According to rev-vdW-DF2, trigonal ordered Ge0.25Si0.75 (P3m1) (P = 4 GPa) has a theoretical bandgap of 0.23 eV.